Simulation summary

[r2SCAN (VASP)] CdSe (P63mc), P on Se's site at the I2 stacking fault on (0001), charge -1, relative to its site in the bulk on the polar fault's lower-energy side (remark: not checked against measurements; uncertain by about 0.01 eV from the potential step across the fault): site energy at 0.4 Å from the fault center toward the anion face (cubic stacking) = 0.014 eV, site energy at 3.1 Å from the fault center toward the cation face (cubic stacking) = -0.003 eV, relative defect energy ΔE at a hexagonal (h) site 4.0 Å from the fault mid-plane towards the anion-polar face = 0.043 eV, relative defect energy ΔE at a hexagonal (h) site 11.1 Å from the fault mid-plane towards the anion-polar face = 0.051 eV
[r2SCAN (VASP)] cubic Si (No. 227), Au in an interstitial site at the intrinsic (111) stacking fault, charge state +1, relative to its most stable bulk site (remark: not checked against measurements): segregation energy at a site with 10 silicon neighbours, 11.3 Å from the fault centre = 0.175 eV
[r2SCAN (VASP)] GaAs (F-43m), interstitial Cu at the antiphase boundary on (110), after sliding sideways from the ideal structure, charge +1, relative to its lowest site in the bulk (remark: not checked against measurements): relative energy of the site adjacent to 4 Ga and 2 As atoms at a distance of 0.0 Å from the middle of the fault = -0.054 eV, relative energy of the site adjacent to 4 As and 2 Ga atoms at a distance of 0.0 Å from the middle of the fault = 0.045 eV, relative energy of the site adjacent to 3 As and 3 Ga atoms at a distance of 1.0 Å from the middle of the fault = -0.012 eV, relative energy of the site adjacent to 3 As and 3 Ga atoms at a distance of 1.9 Å from the middle of the fault = -0.116 eV, relative energy of the site adjacent to 3 As and 3 Ga atoms at a distance of 2.0 Å from the middle of the fault = 0.117 eV, relative energy of the site adjacent to 4 Ga and 3 As atoms at a distance of 2.9 Å from the middle of the fault = 0.099 eV
[r2SCAN (VASP)] cubic BP (No. 216), C_B at the (111) CTB, rotation twin, charge state +1, relative to the same bulk site on the lower-energy side of the polar boundary (remark: not checked against measurements; uncertain by about 0.005 eV from the potential step across the fault): relative defect energy ΔE at a hexagonal (h) site 1.0 Å from the fault mid-plane towards the anion-polar face = 0.043 eV, site energy at 1.6 Å from the fault center toward the cation face (cubic stacking) = 0.078 eV, site energy at 3.6 Å from the fault center toward the anion face (cubic stacking) = 0.014 eV, site energy at 4.3 Å from the fault center toward the cation face (cubic stacking) = 0.042 eV, site energy at 6.9 Å from the fault center toward the cation face (cubic stacking) = 0.045 eV
[PBEsol on rescaled r2SCAN geometries (VASP)] Ag (Fm-3m), Be on Ag's site at the coherent twin boundary on (111), bulk site taken as the zero of energy (remark: not checked against measurements): segregation energy in a hexagonally stacked layer 0.0 Å from the fault centre = -0.018 eV, E_site at d = 2.4 Å from the fault center (cubic layer) = 0.002 eV
[r2SCAN (VASP)] cubic Ge (No. 227), oxygen interstitial at a coherent twin boundary (CTB) lying on (111), charge state 0, relative to its most stable bulk site (remark: not checked against measurements): segregation energy at a site with 2 germanium neighbours, 0.0 Å from the fault centre = -0.094 eV, segregation energy at a site with 2 germanium neighbours, 1.2 Å from the fault centre = -0.063 eV, segregation energy at a site with 2 germanium neighbours, 3.3 Å from the fault centre = 0.025 eV